Relaxed structures from a DFT study of O on C's site at the C core of the basal 90° Shockley partial in SiC (P63mc)

They can include metastable forms and reference structures, such as a clean host or a free molecule. Learned potentials proposed many of the starting structures, and made any amorphous part.

The defect in the dipole's cell (C447OSi448, charge +2, net moment 2 μB), relaxed in r2SCAN:
896
Lattice="19.5304 -20.1947 -1.4829 17.7455 20.1947 1.5496 0 0 12.3107" pbc="T T T"
C 7.009 -2.966 -0.082
Si 5.325 -2.272 -0.083
C 19.094 -17.974 -0.02
Si 20.893 -17.349 -0.015
C 20.984 -15.461 0.004
C 15.687 -15.422 -0.008
Si 17.462 -14.799 0.001
Si 22.78 -14.845 0.014
C 17.499 -12.908 0.018
C 22.818 -12.94 0.031
Si 15.738 -12.27 0.016
Si 21.044 -12.295 0.028
Si 26.394 -12.328 0.049
C 10.431 -10.404 0.021
C 15.737 -10.393 0.031
C 21.055 -10.4 0.042
Si 13.964 -9.771 0.029
Si 19.275 -9.764 0.04
C 8.646 -7.939 0.006
C 13.941 -7.892 0.043
Si 10.421 -7.345 0.031
C 10.412 -5.496 0.05
C 31.802 -5.319 0.031
Si 6.934 -4.845 -0.032
Si 28.174 -4.59 0.037
C 33.716 -2.813 0.002
C 28.165 -2.611 0.003
Si 31.95 -2.156 -0.015
C 26.4 -10.41 0.054
Si 24.62 -9.761 0.051
C 19.252 -7.867 0.055
C 24.615 -7.842 0.064
C 29.969 -7.831 0.052
Si 15.699 -7.256 0.051
Si 21.024 -7.238 0.062
Si 26.397 -7.19 0.066
C 15.649 -5.373 0.07
C 20.972 -5.344 0.08
C 26.381 -5.265 0.079
Si 12.147 -4.816 0.067
Si 17.399 -4.729 0.078
Si 22.74 -4.701 0.09
C 12.103 -2.936 0.103
C 17.293 -2.836 0.097
C 22.63 -2.804 0.118
Si 10.347 -2.409 0.122
Si 15.503 -2.218 0.097
Si 20.802 -2.191 0.108
Si 26.232 -2.09 0.129
C 15.31 -0.332 0.109
C 20.596 -0.306 0.126
Si 13.509 0.288 0.128
Si 18.787 0.323 0.11
Si 24.054 0.376 0.186
C 25.867 -0.223 0.299
C 9.98 -0.575 0.391
C 8.442 -0.546 1.073
C 29.593 -0.198 1.308
Si 7.901 -2.362 1.428
C 2.897 -0.331 1.442
Si 4.694 0.259 1.396
Si 31.4 0.395 1.437
Si 18.238 -17.332 1.52
C 18.326 -15.444 1.537
Si 14.834 -14.769 1.534
Si 20.109 -14.817 1.544
Si 7.765 -7.338 1.538
C 7.775 -5.476 1.522
C 4.399 -2.878 1.459
C 30.985 -2.761 1.536
Si 2.668 -2.229 1.465
Si 34.647 -2.19 1.535
Si 29.196 -2.065 1.505
C 34.854 -0.294 1.5
Si 36.657 0.332 1.515
C 4.975 2.109 1.501
C 31.58 2.279 1.505
Si 6.852 2.705 1.475
Si 33.357 2.888 1.521
Si 28.169 3.031 1.529
C 6.842 4.63 1.512
C 28.182 4.875 1.542
Si 29.951 5.461 1.542
C 12.21 9.78 1.548
Si 10.431 10.432 1.543
C 15.794 12.309 1.533
C 21.097 12.286 1.539
Si 17.577 12.927 1.532
Si 22.869 12.888 1.539
Si 12.236 12.969 1.53
C 17.63 14.821 1.514
C 22.903 14.77 1.52
Si 19.416 15.443 1.509
Si 14.085 15.481 1.509
C 19.527 17.342 1.484
Si 17.783 17.989 1.484
C 25.494 -12.969 1.579
C 14.857 -12.889 1.552
C 20.152 -12.92 1.562
Si 13.093 -12.261 1.551
Si 18.384 -12.283 1.56
Si 23.718 -12.311 1.573
C 13.088 -10.396 1.565
C 18.39 -10.396 1.575
C 23.727 -10.405 1.586
Si 11.314 -9.792 1.564
Si 16.615 -9.762 1.574
Si 21.945 -9.765 1.584
Si 27.292 -9.758 1.595
C 11.301 -7.929 1.573
C 16.59 -7.873 1.589
C 21.93 -7.86 1.599
C 27.294 -7.829 1.601
Si 13.056 -7.287 1.585
Si 18.355 -7.245 1.596
Si 23.707 -7.22 1.605
Si 29.076 -7.181 1.59
C 13.022 -5.413 1.607
C 18.3 -5.357 1.615
C 23.667 -5.318 1.623
C 29.087 -5.244 1.578
Si 9.543 -4.9 1.589
Si 14.761 -4.75 1.613
Si 20.059 -4.718 1.623
Si 25.445 -4.656 1.628
Si 30.914 -4.667 1.567
C 9.555 -3.072 1.634
C 14.674 -2.859 1.637
C 19.945 -2.824 1.645
Si 12.902 -2.257 1.642
Si 18.138 -2.203 1.64
C 10.585 2.116 1.597
C 15.958 2.205 1.63
C 21.262 2.229 1.636
C 26.437 2.391 1.636
Si 12.36 2.798 1.611
Si 17.718 2.84 1.626
Si 22.994 2.882 1.639
C 12.269 4.692 1.588
C 17.629 4.728 1.602
C 22.931 4.764 1.606
Si 8.646 5.284 1.555
Si 14.047 5.344 1.59
Si 19.391 5.368 1.601
Si 24.67 5.439 1.594
C 8.642 7.212 1.551
C 14.005 7.247 1.572
C 19.347 7.26 1.58
C 24.649 7.307 1.576
C 29.956 7.328 1.559
Si 12.216 7.87 1.563
Si 17.566 7.881 1.575
Si 22.874 7.899 1.578
Si 28.183 7.934 1.562
C 17.552 9.772 1.557
C 22.859 9.772 1.563
Si 15.776 10.407 1.55
Si 21.089 10.397 1.557
Si 26.399 10.391 1.565
C 25.357 -2.751 1.664
Si 23.494 -2.165 1.662
C 12.715 -0.368 1.675
C 17.943 -0.317 1.652
C 23.238 -0.282 1.711
Si 10.937 0.224 1.737
Si 16.134 0.312 1.656
Si 21.43 0.339 1.67
Si 26.615 0.551 1.874
Si 28.838 0.559 2.819
Si 8.361 0.217 2.858
Si 6.916 -4.832 3.035
C 6.958 -2.923 2.971
Si 5.238 -2.345 3.005
O 5.196 -0.522 2.979
C 32.213 -0.265 2.987
Si 2.023 0.317 2.985
Si 34.018 0.352 3.034
C 7.85 2.084 2.985
C 2.233 2.2 3.003
C 29.009 2.398 3.046
Si 4.054 2.802 3.003
C 4.135 4.694 3.03
Si 5.944 5.305 3.04
Si 22.049 15.406 3.046
Si 16.762 15.459 3.049
C 16.872 17.359 3.027
C 19.094 -17.975 3.058
Si 20.892 -17.351 3.063
C 20.984 -15.462 3.08
C 15.688 -15.422 3.07
Si 17.463 -14.799 3.078
Si 22.779 -14.844 3.085
C 17.5 -12.908 3.096
C 22.818 -12.94 3.106
Si 15.738 -12.27 3.094
Si 21.044 -12.295 3.104
Si 26.393 -12.329 3.123
C 10.429 -10.402 3.099
C 15.737 -10.392 3.109
C 21.055 -10.4 3.119
C 26.4 -10.41 3.13
Si 13.964 -9.77 3.107
Si 19.275 -9.764 3.118
Si 24.62 -9.761 3.128
C 8.647 -7.933 3.082
C 13.942 -7.891 3.122
C 19.253 -7.867 3.133
C 24.615 -7.842 3.141
C 29.969 -7.831 3.13
Si 10.419 -7.333 3.111
Si 15.699 -7.255 3.131
Si 21.025 -7.237 3.14
Si 26.397 -7.19 3.143
C 10.406 -5.478 3.13
C 31.803 -5.319 3.109
Si 12.136 -4.793 3.142
Si 28.174 -4.59 3.115
C 33.717 -2.813 3.08
C 28.165 -2.611 3.08
Si 31.951 -2.156 3.063
C 34.197 2.239 3.058
Si 9.646 2.758 3.113
Si 30.768 2.954 3.051
C 9.572 4.658 3.104
C 14.953 4.715 3.137
C 20.287 4.739 3.145
C 25.553 4.837 3.134
C 30.813 4.823 3.076
Si 11.356 5.32 3.12
Si 16.725 5.357 3.136
Si 22.038 5.386 3.141
Si 27.305 5.477 3.092
C 11.326 7.232 3.104
C 16.681 7.254 3.116
C 22.003 7.272 3.12
C 27.299 7.336 3.099
Si 9.539 7.86 3.091
Si 14.894 7.876 3.11
Si 20.225 7.885 3.116
Si 25.524 7.923 3.111
C 9.539 9.782 3.082
C 14.884 9.775 3.092
C 20.209 9.77 3.099
C 25.513 9.784 3.105
Si 13.106 10.415 3.086
Si 18.437 10.402 3.093
Si 23.739 10.392 3.099
C 13.122 12.328 3.071
C 18.451 12.298 3.074
C 23.738 12.268 3.083
Si 14.913 12.941 3.069
Si 20.226 12.912 3.073
C 14.963 14.839 3.051
C 20.273 14.804 3.053
C 15.648 -5.372 3.151
C 20.972 -5.344 3.159
C 26.381 -5.266 3.156
Si 17.398 -4.728 3.157
Si 22.74 -4.701 3.168
C 12.076 -2.902 3.172
C 17.289 -2.835 3.178
C 22.629 -2.803 3.196
Si 10.317 -2.322 3.162
Si 15.496 -2.217 3.183
Si 20.802 -2.191 3.187
Si 26.231 -2.09 3.207
C 15.287 -0.33 3.209
C 20.595 -0.305 3.205
Si 13.47 0.287 3.238
Si 18.786 0.324 3.192
C 13.269 2.179 3.175
C 18.62 2.216 3.17
C 23.876 2.262 3.184
Si 15.043 2.824 3.166
Si 20.369 2.854 3.17
Si 25.574 2.979 3.172
C 10.115 -0.426 3.252
Si 24.053 0.375 3.264
C 25.864 -0.223 3.376
C 7.671 -0.562 4.345
C 29.596 -0.198 4.385
C 2.85 -0.334 4.53
Si 31.401 0.395 4.514
C 4.957 2.11 4.501
Si 6.836 2.719 4.514
C 17.972 19.885 4.538
Si 18.239 -17.333 4.599
C 18.328 -15.444 4.615
Si 14.834 -14.769 4.611
Si 20.111 -14.817 4.622
C 14.857 -12.889 4.63
C 20.153 -12.921 4.639
Si 13.093 -12.261 4.629
Si 18.385 -12.284 4.638
Si 23.717 -12.31 4.649
C 13.088 -10.395 4.642
Si 11.314 -9.791 4.639
C 11.3 -7.927 4.647
Si 7.765 -7.327 4.611
C 7.767 -5.457 4.591
Si 30.915 -4.667 4.645
C 4.391 -2.886 4.56
C 30.985 -2.761 4.614
Si 7.783 -2.38 4.553
Si 2.657 -2.233 4.558
Si 34.647 -2.19 4.614
Si 29.197 -2.065 4.582
C 34.853 -0.294 4.579
Si 4.622 0.258 4.55
Si 36.655 0.331 4.597
C 31.581 2.278 4.583
Si 33.358 2.888 4.599
Si 28.169 3.031 4.606
C 6.836 4.638 4.567
C 28.182 4.875 4.62
Si 8.644 5.28 4.631
Si 29.951 5.462 4.62
C 8.641 7.21 4.629
C 29.956 7.329 4.637
Si 12.214 7.867 4.644
Si 28.183 7.935 4.639
C 12.209 9.779 4.628
C 17.551 9.771 4.635
C 22.859 9.773 4.64
Si 10.43 10.432 4.621
Si 15.776 10.406 4.629
Si 21.089 10.397 4.635
Si 26.399 10.395 4.642
C 15.793 12.309 4.611
C 21.095 12.286 4.617
Si 17.576 12.926 4.61
Si 22.867 12.888 4.617
Si 12.236 12.969 4.608
C 17.628 14.821 4.592
C 22.893 14.773 4.597
Si 19.414 15.44 4.589
Si 14.086 15.48 4.587
C 19.524 17.341 4.564
Si 17.779 17.988 4.562
C 25.493 -12.966 4.654
C 18.39 -10.396 4.653
C 23.727 -10.404 4.663
Si 16.616 -9.762 4.651
Si 21.944 -9.764 4.662
Si 27.291 -9.759 4.672
C 16.59 -7.873 4.667
C 21.93 -7.86 4.677
C 27.294 -7.829 4.679
Si 13.054 -7.282 4.659
Si 18.355 -7.244 4.674
Si 23.707 -7.22 4.683
Si 29.076 -7.182 4.668
C 13.014 -5.406 4.679
C 18.299 -5.356 4.693
C 23.667 -5.318 4.701
C 29.087 -5.244 4.655
Si 9.528 -4.854 4.652
Si 14.753 -4.745 4.691
Si 20.058 -4.718 4.701
Si 25.445 -4.656 4.706
C 9.514 -2.984 4.685
C 14.651 -2.852 4.716
C 19.944 -2.823 4.723
C 25.357 -2.751 4.742
Si 12.866 -2.247 4.727
Si 18.135 -2.202 4.72
Si 23.494 -2.165 4.74
C 17.939 -0.316 4.733
Si 16.127 0.312 4.741
Si 21.431 0.34 4.748
C 10.537 2.119 4.707
C 15.956 2.205 4.711
C 21.262 2.23 4.714
C 26.437 2.391 4.713
Si 12.334 2.782 4.708
Si 17.717 2.84 4.705
Si 22.994 2.882 4.716
C 12.257 4.682 4.67
C 17.628 4.728 4.681
C 22.931 4.764 4.684
Si 14.039 5.337 4.672
Si 19.39 5.367 4.679
Si 24.669 5.439 4.671
C 14.002 7.243 4.651
C 19.347 7.259 4.658
C 24.649 7.308 4.654
Si 17.565 7.88 4.653
Si 22.874 7.9 4.655
C 12.581 -0.367 4.799
C 23.238 -0.282 4.789
Si 10.706 0.222 4.861
Si 26.616 0.55 4.95
Si 7.28 0.228 5.933
Si 28.837 0.558 5.894
C 5.463 -0.384 6.045
C 19.096 -17.975 6.137
Si 20.897 -17.35 6.144
C 15.689 -15.422 6.148
Si 6.913 -4.86 6.134
C 6.959 -3.001 6.099
Si 5.28 -2.282 6.106
Si 31.951 -2.156 6.141
C 32.213 -0.265 6.066
Si 2.016 0.314 6.084
Si 34.018 0.351 6.114
C 7.659 2.096 6.08
C 2.234 2.199 6.08
C 34.198 2.239 6.137
C 29.009 2.398 6.123
Si 4.057 2.799 6.077
Si 30.768 2.954 6.128
C 4.135 4.694 6.096
Si 5.941 5.31 6.112
C 13.122 12.327 6.149
Si 14.913 12.941 6.147
C 14.963 14.839 6.129
C 20.269 14.802 6.134
Si 22.045 15.4 6.137
Si 16.761 15.459 6.128
C 16.872 17.359 6.107
C 20.986 -15.461 6.158
Si 17.464 -14.799 6.156
Si 22.782 -14.845 6.164
C 17.5 -12.908 6.173
C 22.82 -12.939 6.183
Si 15.738 -12.27 6.172
Si 21.045 -12.296 6.182
Si 26.392 -12.328 6.202
C 10.429 -10.402 6.174
C 15.736 -10.392 6.186
C 21.055 -10.401 6.197
C 26.399 -10.41 6.207
Si 13.964 -9.769 6.183
Si 19.275 -9.764 6.195
Si 24.619 -9.761 6.206
C 8.644 -7.933 6.155
C 13.94 -7.89 6.196
C 19.253 -7.867 6.211
C 24.615 -7.842 6.219
C 29.969 -7.832 6.207
Si 10.414 -7.329 6.178
Si 15.698 -7.254 6.207
Si 21.024 -7.237 6.218
Si 26.397 -7.19 6.221
C 10.396 -5.47 6.19
C 15.645 -5.37 6.226
C 20.972 -5.344 6.236
C 26.381 -5.266 6.234
C 31.803 -5.319 6.187
Si 12.131 -4.798 6.219
Si 17.395 -4.727 6.234
Si 22.74 -4.701 6.245
Si 28.174 -4.59 6.192
C 33.718 -2.813 6.158
C 28.165 -2.611 6.158
C 18.621 2.216 6.247
Si 9.549 2.684 6.208
Si 15.037 2.821 6.244
Si 20.369 2.854 6.248
Si 25.575 2.979 6.249
C 9.531 4.618 6.188
C 14.949 4.712 6.216
C 20.287 4.739 6.222
C 25.553 4.837 6.211
C 30.813 4.823 6.154
Si 11.331 5.295 6.2
Si 16.722 5.355 6.215
Si 22.038 5.386 6.218
Si 27.305 5.478 6.169
C 11.316 7.217 6.181
C 16.679 7.253 6.194
C 22.003 7.272 6.197
C 27.299 7.336 6.177
Si 9.535 7.859 6.169
Si 14.892 7.873 6.188
Si 20.224 7.885 6.194
Si 25.524 7.923 6.188
C 9.538 9.781 6.159
C 14.883 9.773 6.17
C 20.208 9.769 6.176
C 25.513 9.784 6.181
Si 13.105 10.415 6.164
Si 18.437 10.401 6.171
Si 23.74 10.394 6.176
C 18.45 12.297 6.152
C 23.738 12.272 6.16
Si 20.224 12.91 6.153
C 12.062 -2.912 6.253
C 17.282 -2.833 6.254
C 22.63 -2.803 6.273
Si 10.293 -2.368 6.275
Si 15.485 -2.215 6.258
Si 20.802 -2.191 6.264
Si 26.232 -2.09 6.284
C 15.263 -0.329 6.282
C 20.595 -0.305 6.282
Si 13.431 0.282 6.318
Si 18.786 0.324 6.269
Si 24.054 0.375 6.34
C 13.262 2.175 6.256
C 23.877 2.262 6.261
C 9.845 -0.539 6.534
C 25.865 -0.223 6.453
C 8.247 -0.556 7.259
C 29.593 -0.198 7.462
C 4.396 -2.891 7.641
Si 7.865 -2.391 7.601
Si 2.675 -2.225 7.64
C 2.867 -0.328 7.618
Si 4.67 0.288 7.606
Si 31.4 0.395 7.591
C 4.923 2.17 7.62
Si 6.77 2.773 7.618
Si 17.778 17.988 7.646
C 17.965 19.884 7.623
Si 18.241 -17.331 7.678
C 23.66 -15.486 7.706
C 18.329 -15.443 7.693
Si 14.834 -14.769 7.689
Si 20.113 -14.817 7.701
C 25.491 -12.957 7.737
C 14.857 -12.889 7.707
C 20.154 -12.92 7.718
Si 13.093 -12.261 7.706
Si 18.385 -12.284 7.716
Si 23.716 -12.309 7.73
C 13.087 -10.395 7.719
C 18.39 -10.396 7.73
C 23.726 -10.403 7.742
Si 11.313 -9.79 7.714
Si 16.615 -9.762 7.728
Si 21.944 -9.764 7.74
C 11.297 -7.925 7.718
C 16.59 -7.873 7.743
Si 7.764 -7.345 7.694
Si 13.052 -7.285 7.735
Si 29.075 -7.182 7.745
C 7.772 -5.49 7.678
C 29.086 -5.244 7.733
Si 9.535 -4.9 7.741
Si 30.914 -4.667 7.722
C 30.985 -2.76 7.691
Si 34.647 -2.189 7.694
Si 29.196 -2.065 7.66
C 34.853 -0.294 7.661
Si 36.656 0.331 7.681
C 31.581 2.279 7.661
Si 33.358 2.888 7.677
Si 28.17 3.031 7.683
C 6.82 4.671 7.66
C 12.247 4.672 7.747
C 28.182 4.875 7.697
Si 8.633 5.281 7.712
Si 14.032 5.332 7.748
Si 24.67 5.439 7.749
Si 29.951 5.462 7.697
C 8.64 7.211 7.707
C 13.998 7.239 7.728
C 19.347 7.259 7.735
C 24.649 7.308 7.731
C 29.956 7.329 7.714
Si 12.209 7.862 7.72
Si 17.564 7.879 7.73
Si 22.874 7.9 7.732
Si 28.183 7.935 7.716
C 12.208 9.775 7.704
C 17.551 9.771 7.712
C 22.858 9.772 7.717
Si 10.43 10.431 7.698
Si 15.776 10.405 7.706
Si 21.087 10.395 7.712
Si 26.398 10.395 7.717
C 15.793 12.308 7.689
C 21.092 12.281 7.694
Si 17.575 12.926 7.688
Si 22.863 12.881 7.697
Si 12.236 12.969 7.685
C 17.627 14.82 7.671
C 22.888 14.757 7.679
Si 19.413 15.44 7.672
Si 14.086 15.48 7.665
C 19.522 17.34 7.652
Si 27.291 -9.76 7.75
C 21.929 -7.859 7.754
C 27.293 -7.83 7.756
Si 18.354 -7.244 7.751
Si 23.707 -7.22 7.76
C 13.014 -5.411 7.754
C 18.298 -5.356 7.769
C 23.667 -5.318 7.778
Si 14.751 -4.746 7.767
Si 20.058 -4.718 7.778
Si 25.445 -4.657 7.783
C 9.543 -3.067 7.792
C 14.648 -2.853 7.792
C 19.943 -2.823 7.799
C 25.358 -2.751 7.819
Si 12.861 -2.253 7.804
Si 18.133 -2.202 7.794
Si 23.495 -2.165 7.817
C 17.936 -0.316 7.806
Si 16.12 0.311 7.811
Si 21.433 0.34 7.824
C 10.515 2.09 7.783
C 15.955 2.204 7.785
C 21.263 2.23 7.791
C 26.438 2.391 7.79
Si 12.317 2.772 7.78
Si 17.716 2.839 7.781
Si 22.995 2.883 7.793
C 17.628 4.727 7.758
C 22.931 4.765 7.761
Si 19.39 5.367 7.756
C 12.566 -0.372 7.878
C 23.24 -0.282 7.866
Si 10.687 0.194 7.988
Si 26.614 0.55 8.025
Si 7.477 0.209 8.922
Si 28.838 0.559 8.972
C 5.593 -0.37 9.085
C 32.211 -0.264 9.144
C 7.684 2.102 9.135
C 19.096 -17.973 9.217
Si 20.897 -17.348 9.223
C 20.985 -15.46 9.24
C 15.688 -15.421 9.225
Si 17.463 -14.799 9.233
Si 15.738 -12.271 9.249
C 8.646 -7.943 9.237
Si 6.926 -4.853 9.203
C 6.996 -2.979 9.156
C 33.716 -2.813 9.236
C 28.165 -2.611 9.235
Si 5.314 -2.265 9.157
Si 31.95 -2.156 9.218
Si 2.036 0.316 9.159
Si 34.017 0.352 9.193
C 2.232 2.204 9.166
C 34.198 2.24 9.215
C 29.009 2.398 9.201
Si 4.049 2.818 9.167
Si 30.768 2.954 9.206
C 30.813 4.823 9.231
Si 5.934 5.325 9.201
Si 27.306 5.477 9.246
Si 9.535 7.86 9.246
C 9.538 9.782 9.237
C 14.883 9.772 9.247
Si 13.105 10.413 9.241
Si 18.437 10.401 9.248
C 13.121 12.327 9.226
C 18.45 12.297 9.23
C 23.736 12.263 9.238
Si 14.913 12.94 9.224
Si 20.225 12.911 9.23
C 14.962 14.839 9.208
C 20.271 14.8 9.213
Si 22.048 15.408 9.215
Si 16.761 15.459 9.207
C 16.872 17.359 9.188
Si 22.782 -14.845 9.251
C 17.5 -12.908 9.251
C 22.82 -12.94 9.268
Si 21.045 -12.295 9.262
Si 26.393 -12.328 9.284
C 10.431 -10.404 9.252
C 15.737 -10.393 9.263
C 21.055 -10.401 9.275
C 26.399 -10.409 9.287
Si 13.964 -9.77 9.261
Si 19.275 -9.764 9.273
Si 24.62 -9.761 9.284
C 13.94 -7.892 9.273
C 19.253 -7.868 9.288
C 24.615 -7.842 9.297
C 29.969 -7.831 9.285
Si 10.418 -7.345 9.261
Si 15.698 -7.255 9.283
Si 21.024 -7.238 9.295
Si 26.397 -7.19 9.299
C 10.407 -5.495 9.278
C 15.646 -5.371 9.302
C 20.972 -5.344 9.313
C 26.381 -5.266 9.312
C 31.802 -5.319 9.264
Si 12.138 -4.81 9.299
Si 17.396 -4.728 9.31
Si 22.74 -4.701 9.322
Si 28.174 -4.59 9.27
C 12.081 -2.925 9.338
C 17.284 -2.834 9.33
Si 15.488 -2.217 9.332
Si 20.803 -2.191 9.34
Si 18.79 0.324 9.341
C 13.262 2.173 9.325
C 18.623 2.216 9.322
C 23.877 2.262 9.339
Si 9.557 2.693 9.281
Si 15.037 2.82 9.317
Si 20.37 2.854 9.324
Si 25.575 2.979 9.327
C 9.536 4.623 9.266
C 14.948 4.711 9.291
C 20.288 4.739 9.299
C 25.553 4.837 9.289
Si 11.331 5.296 9.277
Si 16.722 5.355 9.291
Si 22.039 5.386 9.296
C 11.316 7.218 9.26
C 16.678 7.253 9.271
C 22.003 7.271 9.274
C 27.299 7.336 9.254
Si 14.891 7.873 9.264
Si 20.225 7.884 9.271
Si 25.524 7.922 9.265
C 20.208 9.768 9.254
C 25.514 9.783 9.258
Si 23.739 10.39 9.254
C 22.63 -2.804 9.35
Si 10.317 -2.399 9.362
Si 26.232 -2.091 9.362
C 15.269 -0.331 9.354
C 20.598 -0.305 9.357
Si 13.438 0.281 9.387
Si 24.054 0.376 9.418
C 25.867 -0.223 9.531
C 9.895 -0.566 9.646
C 8.303 -0.556 10.341
C 29.59 -0.198 10.541
C 4.42 -2.879 10.706
Si 7.89 -2.387 10.67
Si 2.692 -2.223 10.706
Si 29.195 -2.066 10.738
C 2.918 -0.327 10.684
C 34.853 -0.293 10.738
Si 4.752 0.281 10.659
Si 31.399 0.396 10.67
C 4.945 2.165 10.7
C 31.58 2.279 10.738
Si 6.791 2.762 10.688
C 6.828 4.665 10.736
C 17.629 14.821 10.749
Si 19.416 15.443 10.748
Si 14.085 15.481 10.743
C 19.527 17.342 10.73
Si 17.784 17.99 10.724
C 17.975 19.886 10.706
Si 18.238 -17.331 10.754
C 18.326 -15.443 10.771
Si 14.834 -14.769 10.767
Si 20.11 -14.816 10.779
C 25.495 -12.969 10.818
C 14.858 -12.889 10.785
C 20.152 -12.92 10.796
Si 13.094 -12.262 10.784
Si 18.384 -12.283 10.793
Si 23.718 -12.311 10.809
C 13.089 -10.397 10.797
C 18.39 -10.396 10.808
C 23.728 -10.405 10.82
Si 11.315 -9.795 10.794
Si 16.615 -9.762 10.806
Si 21.945 -9.765 10.818
Si 27.291 -9.758 10.828
C 11.301 -7.933 10.801
C 16.589 -7.873 10.821
C 21.93 -7.86 10.832
C 27.294 -7.829 10.834
Si 7.765 -7.344 10.771
Si 13.055 -7.291 10.814
Si 18.354 -7.245 10.828
Si 23.707 -7.22 10.838
Si 29.076 -7.181 10.823
C 7.775 -5.487 10.754
C 13.021 -5.419 10.834
C 18.299 -5.357 10.846
C 29.086 -5.244 10.811
Si 9.542 -4.91 10.822
Si 14.757 -4.75 10.845
Si 30.914 -4.667 10.8
C 30.984 -2.76 10.769
Si 34.647 -2.189 10.77
Si 36.657 0.333 10.755
Si 33.357 2.888 10.754
Si 28.17 3.031 10.761
C 12.252 4.676 10.823
C 17.63 4.729 10.834
C 22.931 4.764 10.839
C 28.183 4.875 10.775
Si 8.638 5.284 10.789
Si 14.036 5.335 10.824
Si 19.391 5.368 10.833
Si 24.67 5.439 10.826
Si 29.951 5.461 10.775
C 8.641 7.213 10.785
C 14 7.241 10.806
C 19.347 7.26 10.813
C 24.65 7.307 10.808
C 29.957 7.328 10.792
Si 12.211 7.864 10.796
Si 17.565 7.88 10.807
Si 22.874 7.899 10.81
Si 28.184 7.934 10.794
C 12.208 9.777 10.781
C 17.552 9.771 10.79
C 22.858 9.77 10.796
Si 10.43 10.432 10.776
Si 15.776 10.406 10.783
Si 21.089 10.396 10.79
Si 26.399 10.389 10.797
C 15.794 12.309 10.766
C 21.095 12.283 10.772
Si 17.576 12.927 10.766
Si 22.867 12.884 10.773
Si 12.236 12.969 10.763
C 22.899 14.762 10.755
C 23.667 -5.318 10.856
Si 20.058 -4.718 10.855
Si 25.445 -4.656 10.861
C 9.558 -3.081 10.876
C 14.663 -2.857 10.87
C 19.945 -2.824 10.876
C 25.358 -2.751 10.897
Si 12.882 -2.258 10.883
Si 18.138 -2.203 10.869
Si 23.494 -2.165 10.894
C 17.948 -0.317 10.877
C 23.24 -0.282 10.944
Si 16.14 0.312 10.877
Si 21.431 0.34 10.902
C 10.533 2.087 10.852
C 15.962 2.205 10.857
C 21.262 2.23 10.869
C 26.438 2.391 10.868
Si 12.329 2.775 10.853
Si 17.72 2.84 10.856
Si 22.995 2.882 10.872
C 12.607 -0.372 10.953
Si 10.739 0.186 11.071
Si 26.614 0.551 11.105
Si 7.535 0.219 12.013
Si 28.839 0.559 12.053
C 5.63 -0.38 12.211
C 32.211 -0.264 12.221
Si 2.043 0.316 12.214
C 7.714 2.1 12.207
C 2.242 2.2 12.243
Si 4.069 2.794 12.248
Si 34.016 0.353 12.268
C 34.196 2.24 12.292
C 29.008 2.399 12.279
Si 9.589 2.704 12.349
Si 30.768 2.954 12.284
C 9.546 4.629 12.34
C 4.139 4.689 12.276
C 30.813 4.823 12.309
Si 5.946 5.304 12.286
Si 27.306 5.477 12.324
C 11.319 7.223 12.338
C 16.681 7.255 12.348
C 27.3 7.336 12.332
Si 9.537 7.861 12.324
Si 14.894 7.876 12.341
Si 20.225 7.885 12.349
Si 25.524 7.921 12.344
C 9.538 9.783 12.315
C 14.884 9.774 12.324
C 20.209 9.769 12.332
C 25.514 9.782 12.338
Si 13.106 10.416 12.318
Si 18.438 10.402 12.326
Si 23.739 10.39 12.332
C 13.122 12.328 12.304
C 18.452 12.299 12.307
C 23.738 12.264 12.316
Si 14.913 12.941 12.302
Si 20.228 12.914 12.307
C 14.962 14.839 12.285
C 20.278 14.804 12.289
Si 22.058 15.416 12.285
Si 16.761 15.46 12.283
C 16.87 17.359 12.263
C 13.286 2.18 12.394
C 18.621 2.215 12.401
C 23.877 2.262 12.417
Si 15.051 2.827 12.391
Si 20.369 2.854 12.402
Si 25.575 2.979 12.405
C 14.957 4.717 12.367
C 20.288 4.739 12.377
C 25.553 4.837 12.367
Si 11.341 5.304 12.353
Si 16.727 5.358 12.367
Si 22.039 5.386 12.374
C 22.003 7.271 12.353
C 17.982 19.886 13.774
